- unsupported 6-cation-layer ZrO2 (-111) slab cleaved from the monoclinic P21/c phase, scandium doping in the outermost cation plane, 2 Sc in place of Zr plus 1 O vacancy per 44 Å², bare surfaces: LDA on r2SCAN+rVV10 geometries (remark: the same calculation in r2SCAN+rVV10 missed its lab check) segregation energy relative to the film centre, negative if favourable -0.649 eV per Sc